First-principles data

[r2SCAN-D4//ωB97X-D3(BJ)] the gas-phase dissociation SiOCl → SiO + Cl (remark: not checked against measurements): BDE at 0 K = 2.23 eV
[hybrid DFT (HSE06)] 3C-silicon carbide (F-43m, #216), vacancy on the silicon sublattice, net spin 1 μB at charge +1 and 0 μB at charge 0 (remark: the same atoms are lower as another defect; may be a broken-symmetry spin state; the spin is unsure): configuration coordinate displacement ΔQ for the +1/0 transition = 0.62 amu^½ Å, largest shift in atomic position between the relaxed +1 and 0 charge states = 0.10 angstrom
[r2SCAN on rescaled PBEsol geometries] Co (cobalt) (P63/mmc, #194), (0001) cleavage through a layer of substitutional Sb on Co sites, 4.78 Sb per nm² or 1 per 4 primitive cells of the plane, neutral cell, cut between atomic planes 1.98 Å apart (remark: not checked against measurements): change in unrelaxed cleavage energy per Sb atom with respect to the pristine crystal = -1.71 eV, maximum traction under rigid separation (estimated at the PBEsol peak-traction opening) = 25.2 GPa, relative change in maximum cleavage stress compared with the pristine crystal, estimated at the PBEsol peak-stress separation = -27.5 %
[r2SCAN + Kubo-Greenwood on PBEsol geometries] Al3Sc (scandium trialuminide) (Pm-3m, #221), disorder due to antisite defects, long-range order parameter 0.90, where 1 is ordered and 0 random, atoms at rest, averaged over directions (remark: not checked against measurements): electrical resistivity in the T → 0 limit = 44.2 μΩ cm
[B2GP-PLYP-D3(BJ)//ωB97X-D3(BJ)] gaseous CF2Cl, name: chlorodifluoromethyl radical (remark: not checked against measurements): vertical ionization energy = 10.06 eV, vertical electron affinity = 0.51 eV, vertical photodetachment energy of the anion = 3.56 eV
[LAK on r2SCAN geometries] amorphous InGaO_x (In/Ga = 3/1), O atom (bonded to 4 In; 2.78 Å from the defect) at an O vacancy (charge +2; the missing O was bonded to 2 In and 1 Ga; nearest metals In at 2.4 Å, In at 2.5 Å, Ga at 3.0 Å, In at 3.2 Å and Ga at 3.4 Å) (remark: such values missed their lab check; a learned potential made the glass): ¹⁷O NMR quadrupolar coupling parameter C_Q = -2.90 MHz
[r2SCAN+rVV10] fully passivated Ge(100)-2×1 with one OH on each dimer atom along one side of the row and one H on each along the other, band of the rock of CH3 bonded to Si (the highest in wavenumber of 3 such; 3 modes per cell) at the reacting site after the step O-H* + SiMe3(NMe2) → O-SiMe3* + HNMe2, 1.3 nm² cell (remark: the product may have lower forms): lowest harmonic frequency in the band = 845 cm-1, harmonic vibrational frequency of the band's highest mode = 858 cm-1, harmonic wavenumber for polarization perpendicular to the surface = 850 cm-1, harmonic wavenumber ν̃ probed by an in-plane electric field = 855 cm-1
[B2GP-PLYP-D3(BJ)//ωB97X-D3(BJ)] CHBrI + I⁺ + 2e⁻ channel in the electron ionization of gas-phase CHBrI2 (remark: this method's mean absolute error is over its lab check's limit): reaction threshold energy from thermochemistry at 0 K = 12.20 eV
[DD-PBE0] interstitial O in amorphous In-Ga-Zn oxide (In:Ga:Zn = 2:1:3), at a site where it rests at charge 0 as a peroxide ion, with O bonded to In at 2.16 Å, In at 2.25 Å, In at 2.29 Å, and O bonded to Zn at 2.07 Å, Zn at 2.10 Å, Fermi level at the conduction band minimum, against ½O2 (remark: a learned potential made the glass; not checked against measurements, and a related check on crystals missed; a single hole may be bound too weakly; one site in one model; a lower form of another sort isn't counted): E_form, charge state -1 = 0.34 eV
[DFT (r2SCAN)] amorphous W50Si20N30 with one added Ir atom, relaxed from the largest voids, mean over sites (remark: this method missed its lab check; a learned potential made the glass; single hops understate the barrier to diffusion): minimum single-hop barrier = 1.40 eV, formation energy of the saddle-point configuration of the lowest-barrier hop, with μ_Ir = E(bulk Ir) = 1.79 eV
[r2SCAN-D4//ωB97X-D3(BJ)] the gas-phase dissociative ionization e⁻ + Mo(CO)2(CNMe) → Mo(CO)2 + CNMe⁺ + 2 e⁻, CNMe: methyl isocyanide (remark: not checked against measurements; a ground state's spin is unsure): reaction threshold energy from thermochemistry at 0 K = 13.75 eV
[r2SCAN+rVV10] unsupported 6-cation-layer slab model of the (11-20) surface of α-Al2O3 (corundum, R-3c), indexed on a 4.8 × 4.8 × 13.0 Å cell, with 2 × (O replaced by NH) on each face per 36 Å² cell (remark: not checked against measurements): average Bader charge on the cations of cation plane 1, counting inwards from the surface (mean of the two sides) = 2.47 e, average Bader charge on the cations of cation plane 2, counting inwards from the surface (mean of the two sides) = 2.51 e, average Bader charge on the cations of cation plane 3, counting inwards from the surface (mean of the two sides) = 2.52 e
[r2SCAN+rVV10] amorphous SiO2 with 4.1 OH per 100 Å² of surface, reaction O-H* + MoOCl4 → O-MoOCl3* + HCl at a full inhibitor layer of trimethoxy(propyl)silane (bound by Si(nPr)(OMe)3 + H* → SiC5H13O2* + CH4O; 2.8 per nm²), less one molecule per cell,, 1.45 nm² cell (remark: not checked against measurements; one patch of a glass that a learned potential made; the slab has a lower form): E_TS − E(separated reactants) = -0.24 eV, reaction barrier from the adsorbed state = 0.81 eV, ΔE_TS, inhibited minus uninhibited surface, each at its best site = 0.20 eV, reaction energy to the adsorbed products, relative to the separated reactants = -0.54 eV, ΔE, separated reactants → separated products = 0.19 eV
[ωB97X-D3(BJ)] gaseous TaCl4(OSiH3), name: tetrachloro(siloxo)tantalum: Hirshfeld charge of the tantalum atom = 0.70 e, least positive Hirshfeld partial charge among the chlorine atoms = -0.18 e, most positive stockholder (Hirshfeld) charge of any Cl atom = -0.13 e, Hirshfeld charge on the siloxo ligand = -0.08 e
[PBEsol on HSE06 geometries] GaN (gallium(III) nitride), complex formed by boron incorporated on the gallium sublattice and the nitrogen self-interstitial, charge +2, spin 1/2, about Cs symmetry, nucleus: Ga with 4 N at 1.93 to 1.95 Å, 4.98 Å from the atom with the most spin: C_Q(⁶⁹Ga) = -4.54 MHz, ∫(ρ↑ − ρ↓) dV over the atom's Voronoi cell = 0.001 electrons
[r2SCAN+rVV10 on rev-vdW-DF2 geometries] clean Mo(110) single-crystal surface, ordered monolayer of the phosphonic acid C4H11O3P (R-PO(OH)2 → RPO3* + H2, R = butyl) (remark: this kind of calculation missed its lab check): SAM packing density with the lowest energy per adsorbate (3.58 vs 4.09 vs 4.77) = 3.58 molecules/nm²